{"formula": "Sc6Al2N", "sg": "Fm-3m", "case": "element: H", "xc": "the filling of voids (a learned potential's choice of filling)", "number of H atoms inserted per formula unit": 1}